GeN8Si3Sn2 (#6), ε_[001] = -1.2%, uniaxial by DFT (PBE) (remark: doubtful) -> direction-averaged hole mass m_h (harmonic mean) 1.990 m_e
γ-O8P2Zn3, ε_[010] = +1%, uniaxial by DFT (PBEsol) -> direction-averaged hole mass m_h (harmonic mean) 2.148 m_e, energy difference ΔE with respect to the unstrained lattice 0.152 meV per atom, longitudinal stress in uniaxial tension (+) or compression (−) 0.587 GPa
BiPb2TaO6 (Fm-3m) by revPBE -> direction-averaged hole mass m_h (harmonic mean) 0.345 m_e
Ag2AlGaSe4 (#82) by DFT (PBE) -> direction-averaged hole mass m_h (harmonic mean) 0.239 m_e, G_VRH 17.77 GPa, Young's modulus E in the Hill approximation 47.83 GPa, elastic tensor component C11 69.47 GPa, elastic tensor component C12 43.98 GPa
B3Ga2P5 (#44), ε_[001] = -2.4%, uniaxial by DFT (PBE) -> direction-averaged hole mass m_h (harmonic mean) 0.280 m_e
PSN (#38) by AM05 -> direction-averaged hole mass m_h (harmonic mean) 0.592 m_e
CO6Si2 (#21) by DFT (PBEsol) (remark: doubtful) -> direction-averaged hole mass m_h (harmonic mean) 2.215 m_e
GaInN2 (#8) by DFT (PBE) -> direction-averaged hole mass m_h (harmonic mean) 0.141 m_e